{"formula": "V_N near the Si3N4/GaN(1-100) interface", "case": "1.6 Å deep in GaN, measured from interface 2, 4-fold coordinated by Ga", "xc": "TASK", "remark": "one site in one model; shallow levels aren't counted", "lowest-energy charge state with the Fermi level at the GaN valence band edge [e]": 3, "most stable defect charge when the Fermi energy is at the bottom of the GaN conduction band [e]": -1}